First-principles data

At the LAK level, W4CoP in P4/mcc, #124 (remark: doubtful: it includes the strain energy of another functional's geometry) shows a formation energy of 0.02 eV/atom.